Simulation summary

SevenNet-l3i5+D3(BJ) (machine-learned potential) gives orthorhombic Ca₄BiAsO (Cmcm) an energy of formation of -1.67 eV per atom.